Relaxed structures from a DFT study of N on O's site near the interface of amorphous HfO2 on amorphous SiO2

They can include metastable forms and reference structures, such as a clean host or a free molecule. Learned potentials proposed many of the starting structures, and made any amorphous part.

A periodic cell (Hf40NO149Si35, charge +1, net moment 2 μB), relaxed in r2SCAN:
225
Lattice="11 0 0 0 11 0 0 0 24.3671" pbc="T T T"
O 7.005 3.689 0.07
Hf 8.009 7.364 0.106
Si 7.956 2.37 0.162
Hf 3.257 10.773 0.229
O 0.707 8.708 0.49
O 1.136 3.27 0.556
O 6.998 1.265 0.944
Hf 4.299 7.621 0.877
O 9.28 2.804 1.043
Hf 10.575 4.657 1.131
O 6.215 8.033 1.197
O 1.561 0.266 1.269
Hf 10.76 10.345 1.289
O 9.011 8.719 1.386
O 8.688 5.847 1.459
Hf 7.238 10.093 1.474
O 3.944 0.899 1.866
O 3.368 9.28 1.903
O 9.011 0.15 1.981
Hf 2.184 2.114 2.047
O 0.631 5.917 2.275
O 4.189 3.398 2.484
O 3.441 6.727 2.472
Hf 5.644 1.967 2.665
O 0.177 1.533 2.945
O 5.801 10.792 2.925
O 7.36 3.04 2.97
O 0.197 9.151 2.966
Hf 9.229 1.916 3.072
O 9.807 4.159 3.203
Hf 7.883 5.002 3.183
Hf 1.653 7.683 3.225
O 7.522 9.147 3.295
O 1.586 3.545 3.377
Hf 9.333 8.311 3.407
Hf 3.707 10.477 3.512
Hf 3.998 5.087 3.629
O 5.963 5.532 3.624
O 2.534 1.035 3.921
Hf 0.388 5.035 4.3
O 8.34 6.69 4.316
O 8.157 0.625 4.352
O 10.927 7.151 4.414
O 2.749 8.787 4.517
O 5.355 1.69 4.614
O 2.2 6.021 4.59
Hf 6.669 10.13 4.83
Hf 1.1 2.033 4.951
O 9.97 2.362 5.156
O 4.675 10.207 5.249
O 3.912 3.904 5.307
O 9.243 9.127 5.311
O 7.615 4.451 5.435
O 6.154 8.214 5.482
O 0.262 0.218 5.646
O 4.476 6.339 5.579
Hf 6.552 6.248 5.696
O 1.294 3.9 5.785
O 10.164 5.329 5.984
Hf 9.193 0.391 6.059
Hf 9.836 7.344 6.219
Hf 4.16 8.399 6.17
Hf 4.448 2.199 6.303
Hf 9.071 3.665 6.54
Hf 2.787 5.198 6.537
O 2.422 1.611 6.604
O 7.289 10.692 6.699
O 8.057 6.839 7.061
O 0.443 8.219 7.082
O 8.395 1.873 7.165
Hf 0.84 10.249 7.234
O 2.729 9.633 7.471
O 4.858 0.59 7.573
O 5.939 2.885 7.564
O 3.313 6.97 7.597
O 1.209 5.663 7.827
O 9.831 10.423 7.795
O 0.062 3.1 7.945
O 3.444 3.734 7.918
O 5.889 5.768 8.043
O 5.08 8.795 7.957
Hf 6.788 0.982 8.195
O 8.878 4.361 8.44
Hf 1.881 2.3 8.483
Hf 1.668 7.566 8.639
O 0.899 0.543 8.778
Hf 7.856 6.132 8.986
Hf 4.067 10.358 9.002
Hf 5.196 4.084 9.129
Hf 10.896 4.709 9.102
O 9.87 6.656 9.136
Hf 4.847 7.34 9.369
O 3.344 1.353 9.561
O 6.142 10.514 9.586
O 8.401 1.178 9.663
O 3.169 8.456 9.749
O 0.433 9.028 9.671
O 6.88 7.666 9.763
Hf 10.113 10.854 9.791
O 6.948 4.664 10.142
O 3.989 5.613 10.114
O 5.854 2.373 10.162
O 1.428 3.576 10.178
O 1.104 6.336 10.245
Hf 8.033 2.969 10.59
O 9.096 9.285 10.701
O 9.902 3.783 10.838
Hf 10.468 7.656 10.845
Hf 7.069 9.377 10.976
O 10.725 0.995 11.266
O 5.113 8.364 11.313
O 4.037 10.653 11.261
Hf 4.226 1.711 11.434
N 3.634 3.833 11.59
O 8.857 6.585 11.568
Hf 0.392 2.737 11.758
Hf 2.351 5.588 11.776
Si 4.214 9.371 12.237
O 7.314 10.887 12.199
O 2.333 1.756 12.39
O 7.854 2.461 12.429
O 0.697 7.164 12.462
O 1.061 4.448 12.91
O 7.271 8.148 12.896
O 2.795 9.01 12.904
O 5.45 1.585 12.952
Si 7.026 1.212 13.073
Si 8.381 6.932 13.062
O 3.471 6.296 13.22
O 5.23 9.683 13.487
Si 1.761 1.447 13.908
O 0.42 2.392 13.889
O 7.742 5.742 13.922
O 9.607 7.624 13.865
Si 0.181 7.224 14.018
O 1.357 10.902 14.038
Si 6.298 8.672 14.156
Si 2.063 9.474 14.29
O 9.606 4.038 14.408
Si 0.248 4.209 14.498
O 7.52 0.968 14.591
Si 4.371 6.198 14.558
O 5.539 7.34 14.625
O 4.978 4.689 14.66
O 0.937 8.434 14.746
O 0.399 5.854 14.783
O 2.845 1.879 14.987
Si 8.369 4.809 15.113
O 7.301 9.4 15.184
O 3.165 9.575 15.444
O 7.189 3.875 15.726
Si 7.867 10.861 15.698
O 3.551 6.438 15.943
O 0.701 3.779 16.007
Si 5.585 3.916 15.97
O 9.438 10.928 16.115
O 5.029 2.412 16.199
O 8.898 5.752 16.321
Si 3.516 1.917 16.466
O 0.531 1.302 16.957
Si 3.506 9.925 16.974
O 7.128 0.183 17.089
O 3.35 0.505 17.204
O 5.062 9.666 17.198
Si 1.038 2.841 17.264
O 5.031 4.72 17.279
Si 10.153 0.57 17.434
O 2.65 2.913 17.4
Si 4.251 6.144 17.385
O 5.435 7.183 17.701
Si 9.005 5.739 17.933
O 2.629 9.019 17.967
Si 6.283 10.231 18.059
O 9.287 1.718 18.201
O 10.317 6.538 18.43
O 8.93 4.236 18.48
O 3.137 6.416 18.528
O 7.757 6.429 18.629
O 7.099 8.936 18.59
O 10.378 10.431 18.564
O 0.347 3.279 18.665
Si 6.558 7.43 18.822
Si 9.784 3.014 19.044
Si 2.672 7.874 19.114
O 5.896 0.108 19.355
O 1.22 7.728 19.734
Si 10.704 7.226 19.842
Si 9.839 10.14 20.071
O 9.819 8.534 20.229
O 5.982 7.152 20.307
O 3.692 8.391 20.28
O 8.359 10.724 20.349
Si 6.914 0.407 20.573
O 9.55 2.841 20.645
O 7.083 1.997 20.736
O 10.512 6.143 21.046
O 10.831 10.878 21.133
Si 4.708 7.538 21.215
Si 8.22 2.786 21.573
O 3.869 6.255 21.724
O 7.673 4.259 21.941
O 6.221 10.838 21.911
O 5.317 8.414 22.454
Si 0.36 0.334 22.583
O 0.923 1.873 22.565
Si 10.641 6.577 22.608
O 1.007 7.515 22.571
O 5.121 4.201 22.717
O 2.514 4.117 22.782
Si 3.803 5.128 22.899
O 1.67 10.299 22.919
O 8.43 2.009 23.006
Si 6.08 9.723 23.036
Si 6.626 4.607 23.136
O 9.38 7.432 23.09
Si 1.89 2.801 23.496
O 6.754 6.14 23.547
Si 1.537 8.695 23.499
O 10.756 5.351 23.675
O 10.374 0.038 23.801
O 7.479 9.379 23.785
O 3.12 8.655 23.867
O 3.021 1.802 24.107
O 3.864 5.93 24.297
O 5.23 10.317 24.303

A periodic cell (Hf40NO149Si35, charge +3), relaxed in r2SCAN:
225
Lattice="11 0 0 0 11 0 0 0 24.3671" pbc="T T T"
O 6.873 3.658 0.013
Hf 7.946 7.344 0.009
Hf 3.241 10.926 0.003
Si 7.832 2.338 0.065
O 0.526 8.799 0.413
O 1.157 3.227 0.547
O 6.889 1.236 0.873
O 9.177 2.764 0.923
Hf 10.438 4.566 0.936
Hf 4.185 7.604 0.91
O 1.608 0.266 1.111
O 6.105 8.005 1.197
O 8.619 5.739 1.288
Hf 10.732 10.469 1.267
O 8.891 8.636 1.363
Hf 7.151 10.014 1.44
O 3.851 0.869 1.799
O 8.886 0.105 1.921
Hf 2.058 2.037 2.092
O 0.515 5.804 2.145
O 3.141 9.083 2.125
Hf 5.573 1.923 2.531
O 4.076 3.341 2.521
O 3.357 6.594 2.531
O 0.071 1.382 2.637
O 7.277 2.984 2.889
O 0.178 9.19 2.906
O 5.716 10.714 2.86
Hf 9.163 1.863 2.975
Hf 7.811 4.962 3.017
O 9.708 4.053 3.077
Hf 1.703 7.806 3.229
Hf 9.319 8.294 3.33
O 7.497 9.132 3.313
Hf 3.684 10.438 3.484
O 1.439 3.37 3.634
O 5.921 5.471 3.634
Hf 3.958 5.014 3.705
O 2.439 0.94 3.887
Hf 0.3 5.039 4.005
O 8.356 6.609 4.13
O 8.146 0.602 4.328
O 10.971 7.158 4.3
O 5.348 1.532 4.497
O 2.124 5.73 4.727
O 2.655 8.687 4.704
Hf 6.627 10.117 4.794
O 10.058 2.301 5.048
Hf 1.173 1.949 5.136
O 4.625 10.106 5.24
O 3.748 3.695 5.34
O 7.606 4.39 5.333
O 9.304 9.042 5.285
O 6.144 8.152 5.478
O 0.289 0.129 5.577
O 4.454 6.216 5.61
Hf 6.582 6.191 5.636
O 10.288 5.225 5.751
Hf 9.234 0.296 5.991
Hf 9.997 7.307 6.121
Hf 4.52 1.994 6.197
Hf 4.186 8.287 6.212
Hf 9.101 3.632 6.311
O 2.57 1.193 6.561
Hf 2.767 5.082 6.635
O 7.348 10.628 6.64
O 1.242 3.36 6.664
O 8.219 6.71 6.914
O 8.572 1.833 7.123
O 0.512 8.212 7.079
Hf 0.948 10.245 7.198
O 6.076 2.717 7.323
O 4.94 0.461 7.572
O 2.755 9.443 7.64
O 9.913 10.35 7.747
O 3.416 6.765 7.76
O 3.625 3.669 7.945
O 1.187 5.734 7.858
O 6.038 5.694 7.901
O 5.14 8.658 7.989
Hf 6.879 0.913 8.15
O 9.407 4.334 8.187
Hf 2.08 2.242 8.348
O 0.837 0.665 8.651
Hf 1.752 7.631 8.701
Hf 7.938 6.025 8.818
Hf 5.465 3.856 8.954
Hf 4.208 10.279 9.049
Hf 10.997 4.904 9.239
O 9.831 6.711 9.229
Hf 4.964 7.202 9.367
O 8.424 1.012 9.543
O 3.404 1.253 9.461
O 6.241 10.401 9.544
O 1.103 3.28 9.737
O 0.513 9.111 9.683
Hf 10.169 10.896 9.689
O 7.39 4.304 9.759
O 6.997 7.498 9.754
O 3.276 8.262 9.866
O 5.976 2.17 9.985
O 4.86 5.298 10.386
O 1.059 6.466 10.391
Hf 8.454 2.755 10.617
O 9.154 9.389 10.7
N 4.136 4.18 10.938
Hf 10.395 7.763 10.858
O 10.365 1.445 11.014
O 10.018 4.089 10.984
Hf 7.131 9.33 10.987
O 2.832 4.663 11.07
O 4.053 10.7 11.234
Hf 4.324 1.863 11.276
O 5.212 8.404 11.254
Hf 0.483 2.859 11.782
O 8.896 6.765 11.776
O 2.478 2.097 12.213
Si 4.232 9.368 12.154
O 7.265 10.866 12.185
Hf 2.013 5.993 12.31
O 7.864 2.436 12.393
O 0.437 7.363 12.644
O 2.828 8.765 12.761
O 5.429 1.634 12.851
Si 6.984 1.218 13.036
O 7.168 8.19 12.97
O 0.902 4.564 13.248
Si 8.297 7.023 13.23
O 3.457 6.274 13.514
O 5.124 9.7 13.485
O 0.43 2.004 13.593
Si 1.964 1.556 13.724
O 2.141 10.976 13.765
O 7.671 5.767 14.005
Si 10.974 7.595 14.22
O 9.389 7.777 14.182
Si 6.199 8.739 14.218
Si 2.239 9.444 14.165
O 7.408 1.033 14.577
O 0.782 8.911 14.618
O 9.629 4.271 14.673
Si 0.19 4.675 14.788
Si 4.42 6.212 14.803
O 5.523 7.403 14.777
O 2.842 2.227 14.87
O 5.056 4.727 14.855
O 0.421 6.28 15.034
O 7.197 9.499 15.21
Si 8.269 4.937 15.28
O 3.218 9.162 15.391
Si 7.765 10.953 15.71
O 7.21 3.89 15.91
O 0.793 3.908 16.045
O 9.341 0 16.087
Si 5.598 3.889 16.149
O 5.027 2.378 16.236
O 3.582 6.393 16.171
Si 3.483 1.917 16.337
O 8.688 5.999 16.429
O 3.24 0.386 16.734
O 0.436 1.374 16.867
Si 3.489 9.807 16.85
O 7.032 0.257 17.11
O 5.03 9.627 17.2
Si 1.032 2.846 17.267
Si 10.072 0.645 17.391
O 2.637 2.778 17.416
O 5.011 4.625 17.487
Si 4.303 6.09 17.596
O 5.549 7.084 17.801
O 2.607 9.03 17.942
Si 8.992 5.878 18.016
Si 6.234 10.237 18.057
O 9.218 1.801 18.154
O 8.99 4.33 18.4
O 10.354 6.665 18.375
O 10.297 10.513 18.529
O 7.114 8.973 18.56
O 0.339 3.273 18.667
O 3.198 6.467 18.712
O 7.858 6.507 18.936
Si 6.612 7.481 18.935
Si 9.754 3.072 19.009
Si 2.67 7.957 19.155
O 5.786 0.061 19.367
Si 10.702 7.332 19.811
O 1.21 7.849 19.759
Si 9.761 10.214 20.037
O 9.788 8.611 20.216
O 3.663 8.529 20.315
O 8.268 10.759 20.337
O 5.968 7.301 20.401
Si 6.813 0.419 20.56
O 9.448 2.899 20.595
O 6.965 2.017 20.663
O 10.515 6.201 20.969
O 10.734 10.975 21.096
Si 4.638 7.625 21.242
Si 8.104 2.805 21.494
O 3.79 6.33 21.698
O 7.555 4.269 21.895
O 6.139 10.866 21.926
Si 0.283 0.402 22.54
O 0.847 1.94 22.527
Si 10.639 6.572 22.54
O 5.184 8.453 22.536
O 1 7.512 22.595
O 2.399 4.209 22.741
O 4.994 4.234 22.677
O 1.593 10.338 22.84
O 8.301 1.994 22.913
Si 3.702 5.194 22.854
Si 6.012 9.742 23.043
Si 6.506 4.607 23.087
O 9.354 7.378 23.055
Si 1.862 2.844 23.42
O 10.725 5.274 23.529
O 6.646 6.135 23.513
Si 1.446 8.758 23.494
O 10.321 0.145 23.787
O 3.079 1.833 23.82
O 7.417 9.352 23.753
O 3.014 8.755 23.962
O 3.759 5.977 24.27
O 5.196 10.321 24.349

A periodic cell (Hf40NO149Si35, charge +4, net moment 1 μB), relaxed in r2SCAN:
225
Lattice="11 0 0 0 11 0 0 0 24.3671" pbc="T T T"
O 5.169 10.275 -0.001
Si 7.804 2.319 0.162
O 6.935 3.751 0.275
O 0.416 8.792 0.314
O 1.194 3.192 0.542
O 6.823 1.222 0.911
O 9.184 2.745 0.944
Hf 10.556 4.577 0.881
Hf 4.165 7.627 0.894
O 8.772 5.725 1.012
O 1.586 0.224 1.105
O 6.085 8.034 1.237
Hf 10.703 10.429 1.267
O 8.854 8.593 1.367
Hf 7.109 9.952 1.462
O 3.816 0.802 1.818
O 8.859 0.086 1.928
Hf 2.037 1.98 2.112
O 0.527 5.811 2.185
O 3.089 9.007 2.169
O 4.028 3.256 2.492
Hf 7.75 4.831 2.503
O 3.35 6.544 2.497
Hf 5.537 1.852 2.555
O 0.069 1.323 2.66
O 7.277 2.899 2.91
O 0.17 9.07 2.882
O 5.671 10.662 2.885
Hf 9.174 1.829 3.002
O 9.643 4.084 2.993
O 5.925 5.354 3.347
Hf 1.708 7.684 3.277
Hf 9.322 8.225 3.35
O 7.531 9.149 3.354
Hf 3.631 10.368 3.524
O 1.391 3.344 3.633
Hf 3.954 4.958 3.622
O 8.237 6.451 3.775
O 2.423 0.909 3.925
Hf 0.206 4.985 4.027
O 8.164 0.579 4.369
O 10.921 7.094 4.391
O 5.409 1.498 4.538
O 2.111 5.715 4.672
O 2.716 8.601 4.729
Hf 6.606 10.16 4.799
O 10.043 2.345 5.037
Hf 1.165 1.956 5.162
Hf 6.696 6.211 5.184
O 3.743 3.658 5.275
O 9.275 8.906 5.338
O 4.596 10.129 5.294
O 6.153 8.187 5.447
O 4.572 6.155 5.475
O 7.335 4.355 5.568
O 0.286 0.144 5.66
O 10.13 5.176 5.721
Hf 9.242 0.253 6.035
Hf 4.551 2.021 6.209
Hf 4.264 8.237 6.17
Hf 8.947 3.609 6.313
Hf 10.018 7.263 6.262
Hf 2.797 5.079 6.549
O 2.598 1.221 6.594
O 1.3 3.422 6.647
O 7.336 10.596 6.67
O 8.088 6.668 6.833
O 0.509 8.355 7.053
O 8.621 1.78 7.159
O 6.192 2.628 7.337
Hf 0.915 10.341 7.351
O 1.113 5.856 7.606
O 3.395 6.834 7.6
O 4.948 0.526 7.659
O 3.748 3.627 7.864
O 2.715 9.552 7.856
O 9.872 10.426 7.856
O 9.352 4.375 8.141
O 5.048 8.708 8.052
Hf 6.955 0.841 8.202
Hf 2.15 2.294 8.342
O 5.848 5.733 8.345
Hf 1.782 7.686 8.562
O 0.734 0.898 8.665
Hf 7.884 6.046 8.77
Hf 5.622 3.747 8.91
O 9.781 6.831 9
Hf 10.999 5.011 9.067
Hf 4.228 10.394 9.087
Hf 5.004 7.288 9.434
O 8.437 1.127 9.643
O 3.286 1.247 9.589
O 0.517 9.246 9.634
O 6.298 10.377 9.58
O 1.354 3.58 9.664
Hf 10.194 0.048 9.804
O 7.444 4.253 9.77
O 7.029 7.55 9.803
O 5.77 2.12 10.074
O 0.988 6.553 10.105
O 3.125 8.018 10.092
O 3.933 5.739 10.528
N 4.459 4.484 10.614
Hf 8.643 2.826 10.742
Hf 10.392 7.824 10.715
O 9.181 9.479 10.745
O 10.142 4.242 10.879
O 10.476 1.662 11.069
Hf 7.173 9.335 11.063
O 4.146 10.675 11.3
O 5.198 8.417 11.353
Hf 4.292 1.739 11.464
Hf 0.802 3.246 11.625
O 4.021 3.831 11.627
O 8.929 6.786 11.662
Hf 2.437 6.646 11.791
O 1.647 4.914 12.095
O 7.277 10.889 12.235
Si 4.29 9.413 12.312
O 2.319 1.874 12.384
O 7.852 2.478 12.436
O 0.569 7.454 12.426
O 2.765 9.12 12.853
O 5.441 1.587 13.006
O 7.281 8.166 13.022
Si 7.022 1.239 13.099
Si 8.389 6.944 13.163
O 3.605 6.646 13.364
O 5.215 9.648 13.62
Si 1.743 1.601 13.908
O 0.614 2.888 13.873
O 7.74 5.664 13.884
O 1.254 0.044 13.956
Si 0.144 7.212 14.017
O 9.574 7.528 14.102
Si 6.344 8.707 14.31
Si 1.974 9.591 14.258
O 0.434 5.665 14.451
O 7.524 1.05 14.612
O 9.437 3.915 14.723
Si 4.397 6.352 14.727
O 0.968 8.409 14.717
O 4.867 4.798 14.78
Si 0.018 4.137 14.894
O 5.676 7.373 14.893
O 2.752 1.918 15.077
Si 8.207 4.85 15.229
O 7.382 9.496 15.238
O 3.047 9.756 15.414
Si 7.886 10.974 15.744
O 7.035 3.983 15.895
O 9.455 0.082 16.131
Si 5.432 4.012 16.099
O 3.494 6.604 16.052
O 4.928 2.491 16.273
O 8.788 5.877 16.335
O 0.494 3.893 16.387
Si 3.438 1.963 16.562
Si 3.501 9.989 16.945
O 5.08 9.73 17.008
O 7.131 0.278 17.131
O 0.509 1.348 17.12
O 3.33 0.548 17.286
O 4.861 4.802 17.402
Si 10.085 0.652 17.522
Si 0.989 2.857 17.548
O 2.593 2.963 17.512
Si 4.093 6.226 17.522
O 5.237 7.274 17.933
Si 8.922 5.856 17.952
O 2.695 9.056 17.958
Si 6.244 10.254 17.989
O 9.226 1.82 18.261
O 10.18 6.776 18.36
O 9.031 4.357 18.488
O 7.087 8.962 18.487
O 2.915 6.458 18.605
O 10.194 10.462 18.606
O 7.603 6.398 18.66
Si 6.502 7.508 18.887
O 0.33 3.218 18.975
Si 2.578 7.969 19.149
Si 9.711 3.085 19.159
O 5.737 0.044 19.306
O 1.08 8.022 19.675
Si 10.617 7.388 19.787
Si 9.647 10.195 20.112
O 9.654 8.591 20.307
O 6.031 7.391 20.43
O 3.587 8.387 20.36
O 8.161 10.761 20.392
Si 6.691 0.4 20.559
O 6.817 2.001 20.727
O 9.298 2.907 20.715
O 10.576 6.191 20.897
O 10.628 10.974 21.146
Si 4.653 7.554 21.248
Si 7.941 2.789 21.576
O 3.942 6.163 21.654
O 5.979 10.793 21.887
O 7.443 4.254 22.044
O 0.819 1.942 22.519
Si 10.727 6.545 22.468
O 1.056 7.522 22.522
Si 0.237 0.413 22.558
O 5.125 8.375 22.59
O 2.401 4.172 22.711
O 1.553 10.354 22.819
Si 3.694 5.15 22.894
O 8.123 1.972 22.99
O 4.968 4.146 22.976
O 9.406 7.323 22.96
Si 5.95 9.697 23.038
Si 6.469 4.62 23.282
Si 1.871 2.812 23.395
O 10.874 5.273 23.476
Si 1.413 8.774 23.455
O 6.586 6.159 23.653
O 7.392 9.355 23.71
O 10.293 0.194 23.827
O 3.084 1.798 23.775
O 2.96 8.789 23.985
O 3.642 6.036 24.243
Hf 8.02 7.397 24.267
Hf 3.221 10.917 24.356

A periodic cell (Hf40NO149Si35, charge +3), relaxed in r2SCAN:
225
Lattice="11 0 0 0 11 0 0 0 24.3671" pbc="T T T"
Si 7.997 2.351 0.13
O 6.984 3.633 0.108
Hf 8.003 7.346 0.067
Hf 3.216 10.753 0.171
O 0.681 8.649 0.405
O 1.151 3.279 0.544
Hf 4.316 7.611 0.839
O 7.053 1.209 0.896
O 9.323 2.798 0.999
Hf 10.606 4.68 1.085
O 6.234 8.042 1.224
Hf 10.771 10.275 1.189
O 1.55 0.253 1.279
O 8.72 5.8 1.361
O 9.022 8.686 1.374
Hf 7.282 10.053 1.456
O 3.947 0.868 1.799
O 3.299 9.212 1.897
O 9.098 0.153 1.965
Hf 2.234 2.139 1.994
O 0.66 5.94 2.273
O 4.244 3.358 2.404
Hf 5.704 1.932 2.471
O 3.484 6.685 2.466
O 5.794 10.728 2.826
O 7.415 3.003 2.889
O 0.256 9.121 2.911
O 0.282 1.685 2.958
Hf 9.298 1.929 3.025
Hf 7.887 4.969 3.048
O 9.84 4.183 3.171
Hf 1.716 7.672 3.175
O 7.62 9.232 3.327
O 1.774 3.638 3.384
Hf 9.396 8.325 3.403
Hf 3.728 10.469 3.436
O 5.96 5.494 3.535
Hf 3.969 5.005 3.596
O 2.673 1.105 3.919
O 8.321 6.692 4.17
O 8.247 0.661 4.329
Hf 0.423 5.054 4.282
O 5.584 1.598 4.442
O 10.971 7.148 4.424
O 2.79 8.789 4.518
O 2.242 6.013 4.624
Hf 6.681 10.255 4.769
Hf 1.159 2.083 4.885
O 10.018 2.426 5.167
O 4.654 10.32 5.242
O 3.958 3.826 5.333
O 9.361 9.089 5.333
O 7.587 4.474 5.35
O 6.146 8.307 5.38
O 0.317 0.258 5.506
Hf 6.609 6.337 5.473
O 4.537 6.332 5.573
O 1.313 3.886 5.855
O 10.193 5.322 5.939
Hf 9.268 0.449 6.042
Hf 4.532 1.986 6.023
Hf 4.179 8.417 6.101
Hf 9.916 7.349 6.231
Hf 9.014 3.731 6.45
O 2.487 1.543 6.518
Hf 2.838 5.186 6.557
O 7.377 10.696 6.641
O 8.078 6.77 6.993
Hf 0.99 10.247 7.04
O 0.521 8.224 7.098
O 8.497 1.903 7.2
O 6.02 2.773 7.216
O 2.844 9.554 7.398
O 4.864 0.613 7.593
O 3.423 6.936 7.668
O 10.056 10.507 7.732
O 1.286 5.685 7.94
O 5.187 8.849 7.908
O 3.51 3.804 8.008
Hf 6.871 0.94 8.2
O 5.867 5.795 8.154
Hf 2.094 2.214 8.361
O 0.359 3.051 8.421
O 9.061 4.372 8.389
O 1.285 0.369 8.685
Hf 1.731 7.619 8.681
Hf 5.466 3.869 8.802
Hf 7.921 6.096 8.947
Hf 4.079 10.412 9.001
O 9.898 6.681 9.215
Hf 4.99 7.45 9.204
Hf 0.031 4.761 9.315
O 8.555 1.019 9.619
O 3.521 1.55 9.635
O 6.12 10.494 9.593
O 6.997 7.696 9.697
O 3.269 8.489 9.715
O 0.496 9.037 9.729
Hf 10.326 10.851 9.725
O 6.239 2.251 9.788
O 7.054 4.589 10.045
O 1.169 6.528 10.382
Hf 8.168 2.867 10.474
N 4.226 4.032 10.699
O 9.179 9.377 10.72
O 3.82 5.191 10.81
O 9.873 3.883 10.919
O 1.413 4.039 10.858
Hf 10.427 7.721 10.874
O 0.003 1.165 11.002
Hf 7.136 9.398 10.968
O 5.166 8.417 11.223
O 3.909 10.709 11.286
Hf 4.042 1.76 11.555
O 8.839 6.681 11.668
Hf 0.225 2.781 12.029
Si 4.182 9.342 12.148
Hf 1.874 5.634 12.155
O 7.26 10.887 12.204
O 8.038 2.388 12.346
O 2.354 2.095 12.515
O 0.458 7.082 12.661
O 5.53 1.784 12.789
O 2.815 8.756 12.807
O 7.16 8.166 12.9
Si 7.065 1.264 13.014
Si 8.278 6.976 13.139
O 0.836 4.441 13.443
O 3.306 6.097 13.405
O 5.118 9.715 13.442
O 0.239 1.902 13.848
O 2.05 10.928 13.911
Si 1.774 1.489 13.975
O 7.676 5.737 13.966
O 9.405 7.736 14.038
Si 6.165 8.697 14.144
Si 10.974 7.453 14.208
Si 2.217 9.378 14.214
O 7.421 1.027 14.565
O 5.411 7.346 14.576
O 0.772 8.776 14.584
Si 4.306 6.144 14.677
O 9.576 4.192 14.782
O 4.969 4.665 14.78
Si 0.132 4.617 14.946
O 2.694 2.182 15.069
O 0.291 6.223 15.18
O 7.157 9.452 15.157
Si 8.212 4.92 15.283
O 3.195 9.14 15.453
Si 7.747 10.905 15.675
O 7.129 3.873 15.861
Si 5.524 3.862 16.095
O 3.557 6.388 16.093
O 9.317 10.951 16.092
O 4.973 2.347 16.244
O 0.75 3.888 16.214
O 8.59 5.988 16.441
Si 3.446 1.881 16.477
O 3.247 0.347 16.861
O 0.423 1.33 16.926
Si 3.474 9.766 16.92
O 6.987 0.214 17.056
O 5.012 9.56 17.268
Si 10.048 0.588 17.406
Si 1.018 2.791 17.387
O 4.947 4.609 17.422
Si 4.307 6.101 17.512
O 2.62 2.724 17.584
O 5.605 7.037 17.691
Si 8.946 5.814 18.015
O 2.585 9.014 18.02
Si 6.249 10.2 18.053
O 9.187 1.726 18.193
O 8.96 4.253 18.354
O 10.318 6.576 18.385
O 7.149 8.934 18.523
O 10.291 10.437 18.52
O 3.26 6.475 18.679
O 0.305 3.195 18.775
Si 6.612 7.447 18.878
Si 9.71 3.016 19.03
O 7.833 6.441 18.964
Si 2.664 7.908 19.2
O 5.856 0.049 19.362
O 1.199 7.704 19.748
Si 10.678 7.236 19.82
Si 9.797 10.148 20.041
O 9.803 8.545 20.219
O 5.921 7.31 20.322
O 3.597 8.466 20.421
O 8.323 10.727 20.368
Si 6.863 0.377 20.579
O 9.431 2.889 20.618
O 6.987 1.971 20.758
O 10.467 6.126 20.998
O 10.818 10.896 21.072
Si 4.656 7.572 21.267
Si 8.127 2.787 21.558
O 3.879 6.23 21.713
O 6.164 10.783 21.907
O 7.581 4.248 21.97
Si 0.339 0.332 22.524
O 0.893 1.872 22.541
O 1 7.495 22.493
Si 10.635 6.556 22.553
O 5.297 8.35 22.563
O 2.471 4.116 22.746
O 5.059 4.16 22.8
Si 3.758 5.122 22.895
O 1.651 10.292 22.878
O 8.422 2.002 22.972
O 9.366 7.393 23.059
Si 6.056 9.698 23.057
Si 6.564 4.573 23.192
Si 1.53 8.669 23.424
Si 1.865 2.8 23.459
O 10.79 5.344 23.632
O 6.691 6.099 23.631
O 10.355 0.019 23.743
O 3.099 8.654 23.841
O 7.476 9.369 23.779
O 2.989 1.793 24.084
O 3.786 5.94 24.287
O 5.199 10.294 24.318
